Q: What does RPBE give for B_i at the Σ3 (112)[1-10] symmetric tilt GB of fluorite-structured CoSi2 (Γ = 1/1.04 atoms/nm²) (remark: not checked against measurements; it's nearly two separate defects in one place)?
A: The segregation energy from its most stable form, which pushes one Co off its site into an interstice, in bulk CoSi2 (negative if bound) (most stable site) is -0.21 eV.